Density, by material and method

### Cu(NO3)2·6H2O (P-1)
| source | value | notes |
|---|---|---|
| r2SCAN+U+rVV10 | 2.22 g/cm³ | calculated |
| r2SCAN+rVV10 | 2.22 g/cm³ | calculated |
| lab | 2.074 g/cm³ | - |

### UGe3 (Pm-3m)
| source | value | notes |
|---|---|---|
| GGA-PBEsol | 10.65 g/cm³ | calculated |
| r2SCAN meta-GGA | 10.35 g/cm³ | calculated |
| lab | 10.245 g/cm³ | Cu3Au type, X-ray |

### Tl7Sb2 (Im-3m)
| source | value | notes |
|---|---|---|
| r2SCAN+rVV10 | 10.4 g/cm³ | calculated |
| lab | 10.67 g/cm³ | single crystal, X-ray diffraction |

### SbSeI (Pnma)
| source | value | notes |
|---|---|---|
| GGA-PBE | 5 g/cm³ | calculated |
| r2SCAN meta-GGA | 5.03 g/cm³ | calculated |
| r2SCAN+rVV10 | 5.66 g/cm³ | calculated |
| lab | 5.88 g/cm³ | 298 K, X-ray |

### ZrP2O7 (Pa-3)
| source | value | notes |
|---|---|---|
| r2SCAN meta-GGA | 2.9 g/cm³ | calculated |
| lab | 3.135 g/cm³ | cubic |
| lab | 3.195 g/cm³ | X-ray |

### AlB2-type HoB2
| source | value | notes |
|---|---|---|
| GGA-PBE | 8.712 g/cm³ | calculated |
| r2SCAN meta-GGA | 8.69 g/cm³ | calculated |
| lab | 8.72 g/cm³ | hexagonal, theoretical density |
| lab | 8.8 g/cm³ | AlB2 type, calculated from lattice constants |

### K2PtCl4 (P4/mmm)
| source | value | notes |
|---|---|---|
| r2SCAN meta-GGA | 3.38 g/cm³ | calculated |
| GGA-PBE | 3.18 g/cm³ | calculated |
| GGA-PBEsol | 3.489 g/cm³ | calculated |
| lab | 3.3 g/cm³ | - |
| lab | 3.38 g/cm³ | tetragonal, 298 K |

### open-framework Si (Si24)
| source | value | notes |
|---|---|---|
| GGA-PBEsol | 2.163 g/cm³ | calculated |
| r2SCAN meta-GGA | 2.15 g/cm³ | calculated |
| GGA-PBE | 2.119 g/cm³ | calculated |
| lab | 2.163 g/cm³ | Si24 |